LDA predicts that ZrO2:(La,Mo) in the polar Pca2₁ phase, on 6.25% and 3.12% of cation sites respectively (zero pressure, single Zr29La2MoO64 SQS realization, uniform (no nucleation or domain walls) switching via Pbcm with through-plane O displacement past the cations) (remark: the same calculation in r2SCAN+rVV10 missed its lab check; real films switch at far lower fields) has an intrinsic coercive field from the maximum slope of the switching path, forward of 14.3 MV/cm and a backward intrinsic coercive field (maximum-slope estimate from the switching path) of 14.7 MV/cm.
PBEsol gives ZrO2:Be (Pca2₁, 3.12% cation-site substitution, 1.56% of O sites vacant for charge balance) (on a (111) polar-phase template at 0% epitaxial strain, in its own energetically favored orientation, one Zr31BeO63 quasirandom configuration) (remark: not checked against measurements) a minimum pseudocubic lattice parameter of 5.054 Å, a middle pseudocubic lattice parameter of 5.065 Å and a longest pseudocubic axis of 5.259 Å.
r²SCAN gives an O atom (bonded to 4 Zn; 3.29 Å from the defect) at an O vacancy (charge 0; the missing O was bonded to 1 In and 3 Zn; nearest metals Zn at 1.7 Å, Zn at 1.8 Å, In at 2.2 Å, Zn at 2.7 Å and In at 3.0 Å) in non-crystalline In-Zn oxide of metal composition In:Zn = 1:2 (remark: not checked against measurements; a learned potential made the glass; it may ionize in a larger cell; includes a lasting rearrangement of the glass; with the core hole its sign may differ) an initial-state O 1s binding energy relative to the average for oxygen in the defect-free film of 0.27 eV and an initial-state O 1s core-level shift (CLS) from the same atom's binding energy in the pristine structure of -0.02 eV.
HSE06 gives a pair made of interstitial O and La substituting for Al in sapphire (aluminum oxide) (charge +2, spin 1, about C1 symmetry, nucleus: O with 3 Al at 1.88 to 2.01 Å and 1 O at 2.10 Å, with the most spin) a ¹⁷O hyperfine coupling (A_xx + A_yy + A_zz)/3 of -29.7 MHz, an axial component of the ¹⁷O hyperfine tensor, (A∥ − A_iso)/2 of -46.6 MHz, a ¹⁷O nuclear quadrupole coupling e²Qq/h of -9.47 MHz, a nuclear quadrupole coupling asymmetry η of 0.35, an atomic spin population (Voronoi partitioning) of 0.569 electrons and a s-orbital spin population in the atom's PAW sphere of 0.011 electrons.
rev-vdW-DF2 gives the band of the C-O stretch of CO bonded to Ru (the higher in wavenumber of 2 such; one mode per cell) at the reacting site after the step O-H* + RuCpEt(CO)2 → O-Ru(C5H5)(CO)2* + C2H6 on hydroxylated (101) face of α-cristobalite SiO2 with 4.9 OH nm⁻² present as single silanols (A_cell = 1.6 nm²) (remark: not checked against measurements; the product may have lower forms) an IR intensity per cell from the dynamic dipole normal to the surface of 0.4 km/mol.
RPBE on r2SCAN geometries predicts that Be substituting for Al in Ta2AlC in P6_3/mmc, #194 (remark: not checked against measurements) has a solution energy of Be relative to bulk Be and bulk Al of 0.99 eV.
r2SCAN+rVV10 with HSE06 band edges gives Ga substituting for Sb in BiSbTe3 in P2/m, #10 (ordered compound, μ_i set to the pure elements) (remark: an unsure finite-size correction; not checked against measurements) a defect formation energy at mid-gap of -0.02 eV and a most stable charge state with the Fermi level at midgap of 0.00 e.
r2SCAN+rVV10 gives the band of the Rh-H stretch of RhH bonded to 9 Rh and Si (one mode per cell) at the reacting site before the step SiH2Cl* → SiH2* + Cl* (earlier: SiH2Cl2 dissociates at its bond to Cl) on bare rhodium (111) substrate (A_cell = 1.0 nm²) (remark: such values missed their lab check in r2SCAN+rVV10) a harmonic normal-mode frequency of 1952 cm-1, a Morse-estimated fundamental ν_01 of 1884 cm-1 and a harmonic wavenumber with deuterium substituted for hydrogen of 1386 cm-1.
r2SCAN-D4//ωB97X-D3(BJ) gives the post-reaction complex of the ligand exchange WH(O)F3 + SiH4 → WH2(O)F2 + SiH3F in the gas phase (spin multiplicity 1) (remark: not checked against measurements) an enthalpy minus the summed enthalpies of the isolated reactants, all at 298 K of -18.4 kJ/mol.
DD-r2SCAN gives a pair made of the In vacancy and Si substituting for Ga in IGZO (InGaZnO4) in P2/m, #10 (with cation order, In site, 6×O, ⟨d⟩ = 2.19 Å, m = 1 μB (q = +1), 2 μB (q = 0), metastable structures for q = +1 and q = 0) (remark: the same atoms are lower as another defect; may be a broken-symmetry spin state; one charge is never the lowest (negative U); from an extrapolated curve; such values missed their lab check) an E_rel (q = +1, from the q = 0 geometry) of 0.78 eV and a dimensionless Huang–Rhys coupling constant S for the defect relaxing in charge state +1 from its charge 0 geometry of 28.
r2SCAN+rVV10//rev-vdW-DF2 gives solid Cr(C10H15N)(CO)3 (C10H15N has SMILES CC(c1ccccc1)N(C)C) (molecular crystal, P212121, Z = 4 (primitive cell)) (remark: the same calculation in rev-vdW-DF2 missed its lab check on differences between like compounds; melting and decomposition are ignored) a log10 of the 25 °C saturation vapor pressure in Pa of -3.7, a log10 of the 75 °C saturation vapor pressure in Pa of -0.8, a log10 of the 125 °C saturation vapor pressure in Pa of 1.4, a log10 of the 175 °C saturation vapor pressure in Pa of 3.1 and a subl. temp. (VP = 1 mmHg) of 418 K.
HSE06 ΔSCF on r2SCAN geometries gives a pair made of the H interstitial and the O vacancy in alpha-quartz germania (charge -1, atom: O with 1 H at 0.97 Å, 2 Ge at 2.01 to 2.02 Å and 2 O at 2.52 to 2.53 Å, part of the defect) (remark: such values missed their lab check) a change in oxygen 1s binding energy from its perfect-crystal value of -0.86 eV.
LAK on r2SCAN geometries gives an O atom (bonded to 2 In and 2 Ga; 3.79 Å from the defect) at interstitial H (charge -1; as a hydroxyl; nearest metals Ga at 2.4 Å, In at 2.6 Å, Ga at 2.8 Å, In at 3.0 Å and In at 3.1 Å) in non-crystalline In-Ga oxide of metal composition In:Ga = 2:1 (remark: such values missed their lab check; a learned potential made the glass; metals trap two of the electrons, and in HSE06 such forms are almost never as stable as charge +1) a ¹⁷O quadrupolar coupling constant C_Q of 3.78 MHz.
r2SCAN with half a core hole gives an O atom (of a hydroxyl; neighbours Zn at 2.01 Å (which has 4 O), In at 2.21 Å (6 O), In at 2.22 Å (6 O); H at 0.984 Å; 0.98 Å from the defect) at interstitial H (charge +1; as a hydroxyl; nearest metals Zn at 2.4 Å, Ga at 2.5 Å, In at 2.7 Å, In at 2.7 Å and In at 3.0 Å) in amorphous In-Ga-Zn oxide (In:Ga:Zn = 5:1:6) (1 eV broadening, energy scale calibrated to ZnO's measured peak) (remark: such values missed their lab check; a learned potential made the glass; includes a lasting rearrangement of the glass) an O K-edge absorption onset at a cross section of 0.25 Mb of 533.88 eV, an O K-edge XAS centroid (528–548 eV) of 540.07 eV and an O K-edge absorption peak energy (single peak) of 539.7 eV.
RPBE//r2SCAN+rVV10 predicts that the reaction AlMe2(OiPr) → AlMe(OiPr)* + Me* (dissociative adsorption) on clean (110) surface of Ta (lateral cell area of 1.23 nm²) (remark: r2SCAN+rVV10 missed its lab check on barriers; a barrierless path may exist; a lower path may exist; the saddle may be that of another motion) has an activation barrier from the adsorbed state of 0.11 eV, an apparent barrier referenced to separated reactants of -1.14 eV and a reverse barrier of 0.58 eV.
r2SCAN on HSE06 geometries predicts that a Co substitutional in germanium (Ge) (at the measured lattice, charge 0, spin 1/2, about C3v symmetry, nucleus: Ge with 4 Ge at 2.45 Å, 6.18 Å from the atom with the most spin, mean of 3 alike) (remark: may be spin-contaminated) has an atomic spin population (Voronoi partitioning) of 0.000 electrons.
r²SCAN predicts that an O atom (bonded to 2 In and 2 Ga; 3.68 Å from the defect) at interstitial H (charge +1; as a hydroxyl; nearest metals Ga at 2.4 Å, In at 2.6 Å, Ga at 3.1 Å, Ga at 3.2 Å and In at 3.2 Å) in non-crystalline In-Ga oxide of metal composition In:Ga = 1:2 (remark: not checked against measurements; a learned potential made the glass; includes a lasting rearrangement of the glass; without the cell's charged background, about 0.2 eV higher per unit of positive charge; with the core hole its sign may differ) has an initial-state O 1s binding energy relative to the average for oxygen in the defect-free film of 0.18 eV and an initial-state O 1s core-level shift (CLS) from the same atom's binding energy in the pristine structure of -0.16 eV.
r2SCAN+rVV10 predicts that the reaction CdBr* + F* + HBr(g) → CdBr2* + HF(g) at a top Cd atom (originally bonded to 7 F) on CdF2 (111) surface (A = 1.50 nm² per surface cell) (remark: not checked against measurements) has a ligand-uptake reaction energy of -0.95 eV.
B3LYP-D4/C-PCM gives the first transition state in the aqueous cleavage of the Zn-Te bond of Zn(OH)(H2O)2-TeH (a cluster model of ZnTe) by HCl (3 further explicit waters, etchant at 1 mol/L, its parts already together, a path on which the metal first binds the new group; at this point: Zn-Cl forms) a Zn–Te distance to the leaving group of 2.572 Å, an imaginary-mode frequency ν_i (magnitude) of 64 cm-1, a length of the forming Zn–Cl bond of 2.958 Å and an angle between the incoming and leaving groups at the reaction center of 89 degrees.
HISS gives a near-interface Ge dangling bond with three Ge back-bonds at HfO2/Ge(001) (0.7 Å into the Ge from interface 2, the lower (001) face of Ge against HfO2, total charge -1, reaction: Ge-H + H in a bond of the channel → bare Ge + H2) (remark: one path at one site in one model; the bonds that change differ from those named; not checked against measurements) a ΔE‡ (forward) of 1.01 eV, a reverse barrier of 1.73 eV and a total-energy change from initial to final state of -0.73 eV.
r²SCAN predicts that H-decorated Σ5 (210)[001] symmetric tilt GB in face-centred cubic Al (interstitial solute, areal density 1.12 nm⁻²) has a min. H-Al interatomic distance, d_min of 1.77 Å and a GB expansion along the plane normal, referenced to the clean GB of 0.04 Å.
PBEsol on rescaled r2SCAN geometries gives cleavage fracture on (100) planes in titanium monosilicide (TiSi) in Pnma, #62 (FeB-type structure, axes b < c < a, with a stepped cut in a cell of 4.99 × 7.26 Å) (remark: not checked against measurements; may be of another magnetic state) a relaxed W_sep (two-surface total, lowest-energy r2SCAN geometry found) of 5.19 J/m^2.
r2SCAN ΔSCF gives a Si atom (bonded to 3 O at 1.64 to 1.70 Å and 1 N at 1.74 Å; bonded to the added N; 3.0 Å into the amorphous SiO2 from the electrode's outer plane) at N on O's site (1.5 Å outside the electrode's outer plane) in a stack of amorphous SiO2 between Mo(110) electrodes with 1.8 more O per nm² (remark: atoms' shifts narrowly missed their lab check; one small model of the interface; the stack has a lower, rebuilt form; the frozen core made Si's shifts 12% too large in test molecules) a change in the same atom's Si 2p binding energy on introducing the defect of -0.35 eV.
PBEsol on r2SCAN+rVV10 geometries predicts that the short-circuited TiN(111)/Pca2_1-Hf0.5Zr0.5O2(001)/TiN(111) heterostructure with each electrode terminated by its Ti plane (8 cation planes thick, ordered alloy, rock-salt TiN strained to fit the film, abrupt single-domain model, polarization counted from cubic fluorite, with Hf in place of all the outermost cations at its top interface, polarized toward the top interface) (remark: the same calculation in HSE06 missed its lab check) has a φ_Bn at the interface where P points from the electrode into the film of 0.75 eV, a conduction-band offset from the electrode Fermi level (P toward the interface) of 0.87 eV, a p-type SBH (polarization away from the interface) of 3.31 eV and a hole Schottky barrier height with polarization pointing toward the interface of 3.19 eV.
r2SCAN on HSE06 geometries predicts that a pair made of Ti substituting for Hf and S substituting for O in monoclinic hafnia in P2_1/c, #14 (charge -2, spin 1, on the O site with 3 Hf at a mean 2.08 Å, about C1 symmetry, nucleus: O with 3 Hf at 2.10 to 2.15 Å and 1 Ti at 2.22 Å, 2.22 Å from the atom with the most spin) has an atomic spin population (Voronoi partitioning) of 0.045 electrons.
r²SCAN predicts that a Ga atom (bonded to 4 O; 2.71 Å from the defect) at interstitial H (charge -1; as a hydroxyl; nearest metals Zn at 2.5 Å, Ga at 2.5 Å, Zn at 2.6 Å, Ga at 2.7 Å and Zn at 2.8 Å) in non-crystalline Ga-Zn oxide of metal composition Ga:Zn = 1:2 (remark: such values missed their lab check; a learned potential made the glass; it may ionize in a larger cell; metals trap two of the electrons, and in HSE06 such forms are almost never as stable as charge +1) has a NQCC C_Q for Ga-71 of 9.4 MHz and an asymmetry parameter of the nuclear quadrupole interaction of 0.67.
rev-vdW-DF2 predicts that gallium(II) sulfide (GaS) in P6_3/mmc, #194 (in the beta-GaS crystal structure) has a lattice parameter a of 3.611 Å and a c-axis lattice parameter of 15.587 Å.
r2SCAN + Landauer transport predicts that the Mg-doped (11-23)[1-100] symmetric tilt grain boundary in hcp Ru (replacing Ru, 3.63 solute atoms per nm²) (remark: this method missed its lab check on pure metals' clean boundaries; may not be converged) has a RA_doped − RA_clean of 0.067 fΩ m², a resistance-area product of 0.717 fΩ m², an electron reflection coefficient R (mean) of 55.5 % and a Landauer conductance per unit area of 0.7744 ×10¹⁵ S/m².
ωB97X-D3(BJ) gives gaseous InCl2(hmds)⁺ (doublet, cation of: (bis(trimethylsilyl)amido)dichloroindium) a distance between the central In atom and a coordinating Cl atom of 2.263 Å, a distance between the indium and nitrogen atoms of 2.113 Å, a Cl–In–Cl angle of 135 degrees and a θ(Cl–In–N) of 112 degrees.
r²SCAN predicts that C_O in an amorphous HfO2/amorphous SiO2 stack between TiN(001) electrodes with 1.7 excess O per nm² (in the electrode's outer plane at interface 2 (with the amorphous SiO2), at a site bonded to 1 Si + 1 Ti, 8.6×10¹³ per cm²) (remark: one site in one model; the defect moves or rebonds away from this site) has a nearest-neighbor distance of the C atom, to N of 1.440 Å and a charge state of the C atom by Bader charge partitioning of -0.93 e.
r²SCAN predicts that α-Ga2O3:Ta (R-3c) with 1.56% of Ga replaced by Ta (6.5 × 10^20 cm^-3) (neutral-dopant supercell, cell held at the pristine r2SCAN lattice, point symmetry 1 at the site, spin-orbit coupling omitted) (remark: not checked against measurements; another form is close in energy, and other methods may prefer it) has a Fermi-surface band velocity as a fraction of the undoped band's, corrected for folding by the dopant superlattice of 0.98, a Bloch character of the unfolded band at the Fermi energy of 98 %, a projection of the band onto Ta atoms at the Fermi surface of 0.8 % and a replaced-atom character of the undoped band at the Fermi surface of 0.8 %.
PBEsol gives the Sb interstitial in gallium phosphide (GaP) (in the lowest-energy configuration along its migration path) (remark: a rival form or path lies close; not checked against measurements) a minimum eigenvalue of the elastic dipole tensor P(q = +1), electron chemical potential at the VBM (positive for a defect that expands the host) of 11.0 eV, a middle eigenvalue of the elastic dipole tensor, charge state +1, E_F at the valence band maximum (positive for lattice expansion) of 17.1 eV and a largest elastic dipole eigenvalue at charge +1, Fermi energy at the valence-band maximum (positive if the lattice expands) of 27.8 eV.